With transition-state theory on rev-vdW-DF2//r2SCAN+rVV10, we obtain for HfCl4 adsorbed on a full inhibitor layer of butanoic acid (bound by nPrCOOH + OH* → C4H7O2* + H2O; 3.4 per nm²) on amorphous SiO2 film surface with an areal OH density of 4.1/nm² (cell footprint 1.45 nm², gas pressure set to 10 Pa) (remark: not checked against measurements; one patch of a glass that a learned potential made; the slab has a lower form; with estimated vibrations) a log10 of the fractional coverage of physisorbed or chemisorbed intact molecules in equilibrium with the gas at 250 °C, not counting reactions of -0.7.
With ωB97M-V/SMD//B3LYP-D4, we obtain for the aqueous oxidation of the In-P bond of InCl2(H2O)-PH2 (a cluster model of InP) by Br2 (3 further explicit waters, etchant at 1 mol/L, multistep oxidation) (remark: this method missed its lab check; the change with temperature is unreliable; rough, as its top isn't a saddle; the metal has fewer neighbors than in many solids, so may react far more easily than its film; the metal may hold too few waters; ωB97M-V's barriers on metals are below measured ones) a largest free energy barrier at 80 °C measured from the reactants or any preceding minimum of 35.4 kJ/mol and a log10(k_Eyring/s⁻¹) per bond at 80 °C with 1 mol/L etchant of 7.6.
With r2SCAN+rVV10, we obtain for the reaction Si-CH3 + NH3 → Si-NH2 + CH4 of one molecule with one Si-CH3 bond in hydrogenated amorphous silicon carbon nitride (SiCN:H) with 39 at.% H (model composition Si36N22C28H54) (at one 1.85 Å bond picked for a low product, with the attacked Si bonded to 2 N and 2 C, and the leaving C to 3 H and 1 Si at angles of 108°, 110° and 114° to the bond, in the product) (remark: the glass is a bond-switching model) an atoms-in-molecules (AIM) charge on the Si undergoing attack of 3.05 e and a Bader charge of the molecule-derived N of -1.66 e.
With PBE0-D3(BJ), we obtain for the gas-phase reaction BH2Me → BHMe + H a length of the B-H bond to the dissociating ligand before dissociation of 1.198 Å, a summed Wiberg-Mayer bond order to the departing ligand of 0.98, a relaxed force constant of the bond that breaks of 368 N/m, a QTAIM charge of the leaving ligand in the reactant of -0.64 e and an electronic dissociation energy to unrelaxed fragments of 445 kJ/mol.
Calculations on joint attack of aqueous HF and H3O⁺ on cluster-modeled low-k organosilicate (Si(CH3)(OH)2-OSiH3) with Si-O bond rupture (extra explicit H2O: 3, etchant: 1 mol/L, preassociated, mechanism: associative) with ωB97M-V/SMD//B3LYP-D4 (remark: this method missed its lab check) yield a largest free energy barrier at 25 °C measured from the reactants or any preceding minimum of 62.9 kJ/mol and a log10 of the Eyring rate constant per bond (s⁻¹) at 25 °C and 1 M preassociated etchant of 1.8.
With transition-state theory on rev-vdW-DF2//r2SCAN+rVV10, we obtain for the reaction benzaldehyde → C7H5O* + H* (by C-H scission) on clean (110) surface of tungsten (cell footprint 1.13 nm², gas pressure set to 10 Pa) (remark: this method missed its lab check on sticking probabilities; a lower path may exist) an Arrhenius parameter E_a for the rate constant from the adsorbed state at 250 °C of 0.49 eV, a log10(k/s⁻¹) from the adsorbed state at 250 °C of 8.5, a log10 of the reverse rate constant in s⁻¹ at 250 °C of 4.1 and a decadic logarithm of the reaction probability per incident molecule at 250 °C of 0.0.
With GGA-PBEsol, we obtain for a Pt(Ni) center in B2 nickel monoaluminide in Pm-3m (remark: not checked against measurements) a defect relaxation volume of 5.7 Å3, a slope of the defect formation energy versus biaxial strain in the (001) plane (tensile positive) of -43 meV/% and a slope of defect formation energy vs. axial tensile strain, uniaxial stress in the [100] direction of -13 meV/%.
Calculations on the process Hf(NH)I3(a) → Hf(HI)NI2(a) at the Hf/N-terminated HfN(100) surface with optB88-vdW//rev-vdW-DF2 (remark: this method puts whole depositions too far uphill; the program warned about an electronic state) yield a ΔE of reaction with adsorbates at infinite separation of 3.04 eV.
Calculations on a W(Si) center in silicon (ground-state structure at each charge state q) with DD-r2SCAN yield a relaxation volume ΔV_rel of the -1 charge state, Fermi energy at the valence band edge of 4.7 Å3, a relaxation volume in charge state -1 with the Fermi level at the conduction band minimum of 7.5 Å3, a (dE_f/dε_∥)_min over orientations, (001) biaxial strain, tension positive, q = -1, E_F = E_VBM of -52 meV/%, a (dE_f/dε_∥)_max over orientations, (001) biaxial strain, tension positive, q = -1, E_F = E_VBM of -8 meV/%, a lowest slope of formation energy vs. tensile strain among defect orientations, uniaxial stress along [110], charge -1, Fermi level at the valence band maximum of -24 meV/% and a maximum strain derivative of the defect formation energy over orientations, uniaxial tension along [110], charge state -1, Fermi level at the VBM of -4 meV/%.
Calculations on SiF3CH3(ads) → SiF2CH3(ads) + F(ads) on hexagonal MoSi2(10-11) (Si termination) with harmonic transition-state theory on r2SCAN+rVV10//rev-vdW-DF2 (remark: the same calculation in rev-vdW-DF2 missed its lab check on barriers) yield a log10 of the rate constant of the forward reaction in s⁻¹ at 200 °C of -0.5, a log10 of the rate constant of the forward reaction in s⁻¹ at 300 °C of 1.6, a log10 of the rate constant of the forward reaction in s⁻¹ at 400 °C of 3.0, a log10 of the site-normalized backward rate constant in s⁻¹ at unit coverages, 300 °C of 2.2 and a log10 of the reactive uptake coefficient per gas-surface collision at T = 300 °C of -11.2.
Calculations on gaseous GeCl(OH)3⁻ (doublet, anion of: chlorotrihydroxygermane) with ωB97X-D3(BJ) yield a lowest Hirshfeld fragment spin population of a hydroxo (OH) ligand of 0.06 and a max Hirshfeld ρ_spin (one OH ligand) of 0.13.
Calculations on gaseous MoCl2(NEt2) (name: dichloro(diethylamido)molybdenum) with ωB97M-V//ωB97X-D3(BJ) (remark: not checked against measurements) yield an adiabatic ionisation potential (AIP) for forming the rearranged cation of 7.64 eV.